Calculated properties

At the PBEsol level, MgGeAs2 (I-42d) shows a min. optical phonon freq. at Γ (imag. as negative) of 62.80 1/cm.

At the PBEsol on HSE06 bands + spin-orbit coupling level, ordered Mg₀.₇₅Zn₀.₂₅O (P4/mmm) shows a direction-averaged μe at 300 K of 249.0 cm2/V·s, an electron mobility perpendicular to the c axis at 300 K of 257.2 cm2/V·s, a c-axis component of the electron mobility tensor at 300 K of 232.7 cm2/V·s, an electron mobility along the stress direction at 300 K of 257.2 cm2/V·s and a mean transverse electron mobility (⊥ to the loading axis, 300 K) of 244.9 cm2/V·s.

At the r2SCAN level, TiIrPt₂ (P4/mmm) shows an electronic DOS in a window of about ±0.2 eV centered on the Fermi energy of 0.553 states/eV per atom, an average Fermi velocity of 4.126 10⁵ m/s, a Drude ħω_p (rms average over x, y and z) of 4.632 eV, an unscreened plasma energy in the basal plane of 4.378 eV, a ħω_p,c of 5.103 eV and an orientationally averaged ρλ figure of merit of 11.19 10⁻¹⁶ Ω m².

At the r2SCAN level, BaZnIn₃ (I4̄m2) shows a formation energy of -0.44 eV/atom.

According to r2SCAN+rVV10, MnCo₄Ga₃ (R3̄m) (-2.4% equibiaxial strain in (0001)) has a volume of 11.1 A^3/atom.

At the vdW-DF-cx level, A15 Mo₃Sn (Pm3̄n) (+1.6% equibiaxial strain in (110)) shows a volume of 16.6 A^3/atom.

At the PBEsol+SOC level, RbY2TlS4 (P-6m2) shows a Debye temperature from elastic wave velocities of 267.8 K.

According to HSE06, Ta₄CuGa (I422) has an electronic DOS in a window of about ±0.2 eV centered on the Fermi energy of 0.414 states/eV per atom, an isotropic shear modulus μ (Hill approximation) of 109.4 GPa, a polycrystalline Young's modulus (Hill) of 279.5 GPa, an elastic stiffness coefficient c11 of 317.6 GPa, an elastic stiffness coefficient c12 of 170.9 GPa and an elastic stiffness coefficient c13 of 128.9 GPa.

At the SevenNet-0 (machine-learned potential) level, Ba₂SrMgO (P4/mmm) shows a formation energy of -1.09 eV/atom.

According to PBEsol, SrMg₂Ti₂O₇ (Imm2) (-2% axial strain in the [100] direction) has a theoretical smallest direct gap of 3.094 eV.

According to PBEsol, HgMg3Se3Te (P3m1) (+2.4% biaxial strain in the (11-20) plane) (remark: without LO-TO splitting) has an ω_max(Γ) of 281 1/cm.

According to r2SCAN-L, Y₂ZnIn (Amm2) has an electronic DOS in a window of about ±0.2 eV centered on the Fermi energy of 0.962 states/eV per atom and an average Fermi velocity of 2.909 10⁵ m/s.